{"compound": "HgCd5Se4Te2", "space_group": "P3m1, #156", "method": "DFT (PBEsol)", "elastic modulus C44 [GPa]": 11.89, "ν_VRH": 0.368, "polycrystalline longitudinal elastic wave velocity vl [km s⁻¹]": 3.273, "vt (polycrystal) [km s⁻¹]": 1.496, "Debye temperature derived from elastic moduli [K]": 161.2}
{"compound": "Mo3W5", "space_group": "I-4m2", "method": "PET-OMAD-S (machine-learned potential)", "elastic modulus C44 [GPa]": 105.2, "ν_VRH": 0.329, "polycrystalline longitudinal elastic wave velocity vl [km s⁻¹]": 5.159, "vt (polycrystal) [km s⁻¹]": 2.605, "Debye temperature derived from elastic moduli [K]": 348.2}
{"compound": "CuCo3Mo2", "space_group": "R-3m, #166", "method": "SevenNet-l3i5 (machine-learned potential)", "elastic modulus C44 [GPa]": 92.57, "ν_VRH": 0.313, "polycrystalline longitudinal elastic wave velocity vl [km s⁻¹]": 6.246, "vt (polycrystal) [km s⁻¹]": 3.260, "Debye temperature derived from elastic moduli [K]": 471.0}
{"compound": "rubidium dichloroiodide", "space_group": "P63/mmc, #194", "method": "GAM", "elastic modulus C44 [GPa]": -1.06}
{"compound": "SnLi2MgSe4", "space_group": "I-4, #82", "method": "PET-OMAD-S (machine-learned potential)", "elastic modulus C44 [GPa]": 18.03, "maximum zone-centre phonon frequency ω_max of the modelled cell [1/cm]": 348.4, "ν_VRH": 0.330, "polycrystalline longitudinal elastic wave velocity vl [km s⁻¹]": 3.501, "vt (polycrystal) [km s⁻¹]": 1.764, "Debye temperature derived from elastic moduli [K]": 200.3}
{"compound": "KRbSe", "space_group": "P4/nmm, #129", "method": "PET-OMat-S (machine-learned potential)", "elastic modulus C44 [GPa]": 5.36, "ν_VRH": 0.302, "polycrystalline longitudinal elastic wave velocity vl [km s⁻¹]": 2.773, "vt (polycrystal) [km s⁻¹]": 1.476, "Debye temperature derived from elastic moduli [K]": 145.1}
{"compound": "In2PSb", "space_group": "I-42d, #122", "method": "DFT (PBEsol)", "elastic modulus C44 [GPa]": 34.07, "ν_VRH": 0.292, "Vickers hardness HV from an empirical formula [GPa]": 3.854, "polycrystalline longitudinal elastic wave velocity vl [km s⁻¹]": 4.028, "vt (polycrystal) [km s⁻¹]": 2.182, "Debye temperature derived from elastic moduli [K]": 234.3}
{"compound": "AlTaGe", "space_group": "P4/nmm", "method": "PET-OMAD-S (machine-learned potential)", "elastic modulus C44 [GPa]": 67.99, "ν_VRH": 0.352}
{"compound": "Sr2LiNS", "space_group": "P4/mmm, #123", "method": "PBEsol+D3", "elastic modulus C44 [GPa]": 28.55, "ν_VRH": 0.216, "polycrystalline longitudinal elastic wave velocity vl [km s⁻¹]": 5.651, "vt (polycrystal) [km s⁻¹]": 3.400, "Debye temperature derived from elastic moduli [K]": 413.4}
{"compound": "Zn4S2SeTe", "space_group": "I-42m, #121", "method": "MACE-MPA-0 (machine-learned potential)", "elastic modulus C44 [GPa]": 35.29, "ν_VRH": 0.299, "polycrystalline longitudinal elastic wave velocity vl [km s⁻¹]": 4.403, "vt (polycrystal) [km s⁻¹]": 2.356, "Debye temperature derived from elastic moduli [K]": 274.1}
{"compound": "CdPbN2", "space_group": "I-42d", "method": "WC", "elastic modulus C44 [GPa]": 56.45, "ν_VRH": 0.352, "polycrystalline longitudinal elastic wave velocity vl [km s⁻¹]": 4.271, "vt (polycrystal) [km s⁻¹]": 2.041, "Debye temperature derived from elastic moduli [K]": 264.5}
{"compound": "Au2Ag3", "space_group": "R-3m", "method": "EAM (force field)", "elastic modulus C44 [GPa]": 27.28, "ν_VRH": 0.376, "polycrystalline longitudinal elastic wave velocity vl [km s⁻¹]": 3.427, "vt (polycrystal) [km s⁻¹]": 1.528, "Debye temperature derived from elastic moduli [K]": 200.3}